GW (G0W0 from r2SCAN) gives AlAcO3 in Pm-3m, No. 221 (start: r²SCAN) a calculated band-gap energy of 6.26 eV.
r²SCAN predicts that Cu73Si23 in P-6m2 (no spin) has a density ρ of 7.86 g cm⁻³, an E_coh of 4.13 eV per atom and a D(EF) of 0.268 per eV per atom.